First-principles data

[r2SCAN with HSE06 band edges] tetragonal ZnGa2SiAs4 (space group I-42m), tin incorporated on the gallium sublattice (Sn_{Ga}), at the allowed chemical potentials that minimize its formation energy: formation energy (E_F = E_g/2) = 0.49 eV
[DFT-r2SCAN] (20-1)-oriented monoclinic Ag2PdP2O7 surface (space group C2/c), terminated by half a plane of PdO2 over O, from the bulk band edges: E_vac − E_CBM = 5.51 eV
[DD-RSH-CAM] BeGeN2 (space group I-42d), Ge on N's site (remark: further charges may be stable): (0/1-) acceptor level above the valence band = 3.34 eV, (0/1-) acceptor level below the conduction band = 1.79 eV
[r2SCAN+rVV10 with HSE06 band edges] tetragonal Ga2TeSe4 (space group I4/m), fluorine incorporated on the selenium sublattice (F_{Se}), at the allowed chemical potentials that minimize its formation energy: formation energy (E_F = E_g/2) = 1.62 eV
[r2SCAN+rVV10 with HSE06 band edges] monoclinic Tl3Cu3Ta2S8 (space group C2), vacant tantalum site (Va_{Ta}) (remark: further charges may be stable): (1+/0) donor level above the valence band = 0.61 eV, (1+/0) donor level below the conduction band = 2.01 eV, (0/1-) acceptor level above the valence band = 1.10 eV, (0/1-) acceptor level below the conduction band = 1.52 eV, (1-/3-) transition level above the valence band = 1.50 eV, (1-/3-) transition level below the conduction band = 1.12 eV
[DFT-r2SCAN] (110)-oriented α-SrSi2 surface, terminated by half a plane of Sr over SrSi2: surface formation energy = 0.85 J/m²
[DFT-HSE06] (110)-oriented orthorhombic C14H16CuN6S2 surface (space group Cmc2_1), terminated by H over H (out of H2S), C, 2 H, N, HS (out of H2S) and 2 C, from the bulk band edges: E_vac − E_CBM = 2.70 eV
[DFT-HSE06] monoclinic HfO2 (space group P2_1/c), vacancy–titanium defect pair (Va_{Hf}–Ti_{Hf}) (remark: Ti_Hf–v_Hf(-4) may not be converged; Ti_Hf–v_Hf can rearrange into a lower defect): M_tot (q = -4) = 0 μB